Simulation summary

Within LAK ΔSCF on r²SCAN geometries, a Zn atom (neighbours O at 1.94, 1.94 and 2.09 Å; H at 1.62 Å; nearest metal Zn at 2.85 Å; 1.62 Å from the defect) at interstitial H (charge -1; as H on metal; nearest metals Zn at 1.6 Å, Zn at 1.7 Å, In at 3.2 Å, In at 3.4 Å and Zn at 3.4 Å) in reduced-density amorphous InGaZnO4 (ρ = 5.53 g cm⁻³) (remark: not checked against measurements; a learned potential made the glass; usually not the lowest form at this charge; without the cell's charged background, about 0.2 eV higher per unit of positive charge) is found to have a core-level Zn 2p binding-energy shift (relative to its element's mean in the defect-free film) of 0.17 eV.